At the HSE06 level, Er-doped monoclinic ZrO2 (P21/c) with Er on 12.5% of cation sites and charge-compensating vacancies on 3.12% of O sites (relaxed lattice parameters and positions (zero stress), one Zr28Er4O62 SQS, no configurational averaging) (remark: not checked against measurements) shows a smallest pseudocubic lattice constant of 5.191 Å, an intermediate-length cell edge in the pseudocubic setting of 5.219 Å and a longest pseudocubic lattice parameter of 5.343 Å. At the r2SCAN+rVV10 level, the PH3 adsorption complex on clean Mo(110) (not dissociated, surface concentration 0.89E14 cm-2) (remark: this method missed its lab check; at best metastable, as a reacted form is lower in r2SCAN+rVV10) shows an adsorbate binding energy Eb (more negative = stronger binding) of -0.52 eV. At the ωB97X-D3(BJ) level, gaseous ReO3F⁺ (doublet, cation of: fluorotrioxorhenium) shows a zero-point energy of 0.310 eV, a lowest vibrational frequency in the harmonic approximation of 193 cm⁻¹ and a largest harmonic wavenumber of 1134 cm⁻¹. At the HSE06-D3(BJ)//r2SCAN+rVV10 level, the reaction [C7H18NO2Si]* + Ru(tmm)(CO)3 → [C7H18NO2Si]Ru(tmm)(CO)2* + CO (Ru(tmm)(CO)3 = tricarbonyl(trimethylenemethane)ruthenium) at a full inhibitor layer of (3-aminopropyl)triethoxysilane (bound by APTES + H* → SiC7H18NO2* + C2H6O; 1.4 per nm²) on amorphous SiO2 surface with an OH density of 4.1 nm⁻² (1.45 nm² surface unit cell) (remark: not checked against measurements; an unconfirmed saddle; one patch of a glass that a learned potential made; other bonds change too; the slab has a lower form) shows a transition-state level, with the zero of energy at the separated reactants of 1.10 eV and a barrier height measured from the adsorbed state of 1.73 eV. According to LAK on r2SCAN geometries, a Zn atom (bonded to 4 O at 1.92 to 2.13 Å) in amorphous gallium-zinc oxide (1:2 Ga:Zn) (defect-free, melt-quenched sample 1) (remark: such values missed their lab check; a learned potential made the glass) has a ⁶⁷Zn quadrupole coupling constant (C_Q) of 23.7 MHz. At the r2SCAN on r2SCAN+rVV10 geometries level, an N atom (in C6H19N3Sn; bonded to 2 C and Sn; one of 2 alike) of reacted Sn(NMe2)4 (split into C6H19N3Sn (with H from the slab, on Si) and C2H6N (on Si)) on OH/H-terminated Si(100)-(2×1) (one of each per dimer, all OH on the same side of the dimer row) (θ = 0.85 nm⁻²) (remark: other products may be lower) shows a ground-state partial charge on N from Bader analysis of -1.28 e, a final-state partial charge on N from Bader analysis, including the charge of the core hole of -1.18 e, a Bader electrons gained by the adsorbate upon core-hole creation (overestimates the charge transfer) of 0.33 and a CLS_max − CLS_min for N 1s over like atoms (initial state) of 0.20 eV. At the r2SCAN with semicore states level, a Zn atom (bonded to 5 O at 1.90 to 2.18 Å) in InGaZnO4 in the amorphous phase (defect-free, melt-quenched sample 2) (remark: such values missed their lab check; a learned potential made the glass) shows a ⁶⁷Zn quadrupole coupling constant (C_Q) of -19.1 MHz. At the scalar-relativistic CCSD(T) level, an isolated neutral As–Ru atom pair (lowest state found, E(AB) − E(A) − E(B)) (remark: not checked against measurements) shows an interatomic potential energy U(r) at r = 1 Å of 163.1 eV, an interatomic potential energy U(r) at r = 1.1 Å of 102.1 eV, an interatomic potential energy U(r) at r = 1.2 Å of 62.74 eV, an interatomic potential energy U(r) at r = 1.3 Å of 37.96 eV, an interatomic potential energy U(r) at r = 1.4 Å of 22.30 eV and an interatomic potential energy U(r) at r = 1.5 Å of 12.37 eV. At the r2SCAN+rVV10 level, Er-doped monoclinic HfO2 (P21/c) with Er on 6.25% of cation sites and charge-compensating vacancies on 1.56% of O sites (in-plane lattice fixed to the polar phase's (001) plane at 0% biaxial strain, most stable orientation of this phase, one Hf30Er2O63 special quasirandom structure) shows a theoretical density of 10.101 g cm⁻³ and an effective infrared-active mode frequency of 345 cm⁻¹. According to vdW-DF2, the HF/RuO2(110) adsorption system with a bare substrate (coverage 0.85 per nm², reacted: split into F (on Ru) and H (on O), 1 F-H bond opened) has a shortest F-Ru bond length between adsorbate and surface of 1.97 Å. At the HSE06//r2SCAN+rVV10 level, initially clean wurtzite ZnO (10-10) with 6.0 O per nm² replaced by Cl at 2 Cl per O (surface unit cell of 1.34 nm²) shows a ΔE_vac vs. the unmodified surface (referenced to the potential deep in the slab) of 1.46 eV. According to r2SCAN, an O atom (bonded to 3 Ga; 2.48 Å from the defect) at an O vacancy (charge +2; the missing O was bonded to 2 Ga; nearest metals Ga at 2.4 Å, Ga at 2.7 Å, Ga at 3.0 Å, Ga at 3.3 Å and Ga at 3.5 Å) in Ga2O3 in the amorphous phase (remark: not checked against measurements; a learned potential made the glass; without the cell's charged background, about 0.2 eV higher per unit of positive charge; with the core hole its sign may differ) has an initial-state O 1s core-level shift (CLS) from the mean O binding energy in the defect-free film of 0.77 eV and an initial-state O 1s core-level binding energy shift relative to the same atom in the defect-free structure of 0.73 eV.